At the rev-vdW-DF2//r²SCAN+rVV10 level, SnMe4 adsorbed on α-cristobalite SiO2(101) with 4.9 single silanols per nm² (coverage 0.61 per nm², intact) (remark: the same calculation in r2SCAN+rVV10 missed its lab check) shows an energy of adsorption, negative when adsorption is favorable of -0.41 eV. At the rev-vdW-DF2 level, CH3C(ads) on CoAl(110), mixed Al–Co termination (0.91 nm² cell) (remark: not checked against measurements; the program warned about an electronic state) shows a ΔEf per adsorbate at 5.5 nm^-2 vs. CH4(g) and H2(g), mean of 1.33 eV, a ΔEf per adsorbate at 6.6 nm^-2 vs. CH4(g) and H2(g), mean of 1.43 eV, a ΔEf per adsorbate at 7.7 nm^-2 vs. CH4(g) and H2(g), mean of 1.61 eV and a ΔEf per adsorbate at 8.8 nm^-2 vs. CH4(g) and H2(g), mean of 1.75 eV. At the B3LYP-D4/C-PCM with no outer waters level, In(N2H5)(OH)(H2O)4³⁺ (aq) (octahedral, singlet, ligand bound by 1 amine N, protonated at amine N; ligand, in any protonation state: hydrazine) shows a highest harmonic vibrational frequency of 3797 1/cm. According to rev-vdW-DF2, Ta(CH3CH(CH2)CH3)Br4 adsorbed on the Al-terminated Al3Ta(110) surface (remark: this method missed its lab check) has a formation energy (reference phases: Ta(s), HBr(g), CH4(g), H2(g)) of -2.50 eV. At the r²SCAN+rVV10 level, polar o-ZrO2 with 3.12% of the cations replaced by Ca and 1.56% of the O sites left vacant as compensation (clamped to the polar phase's (111) plane at -1% biaxial strain, in its own lowest orientation, one quasi-random Zr31CaO63 cell) shows a mean net Bader charge of Ca of 1.58 e, a mean net Bader charge of Zr of 2.69 e and a mean net Bader charge of O of -1.35 e. According to CCSD(T)//ωB97X-D3(BJ), gas-phase dissociative attachment (e + MoCl(NH2) → NH2 + MoCl⁻) (remark: not checked against measurements; a ground state's spin is unsure) has a 0 K thermochemical threshold energy of 2.22 eV. According to DFT-r2SCAN, the point defect Ni_N in tetragonal N1 Ti2 (space group P4_2/mnm) (rich limits set by the pure elements or spontaneous vacancies, ignoring other compounds) (remark: not checked against measurements) has a solution energy of Ni under Ti-rich conditions, relative to bulk Ni of 1.86 eV and a solution energy of Ni under N-rich conditions, relative to bulk Ni of 6.26 eV. At the r²SCAN + T-matrix and Boltzmann transport level, Ge on Zn's site in wurtzite ZnO (space group P63mc) (charge +2, no free-carrier scattering, 1e20 defects/cm³, averaged over directions) (remark: this method missed its lab check on dopants that give free carriers) shows a LTC at 300 K with the defect modelled solely by its mass difference ΔM of 47.9 W/m-K.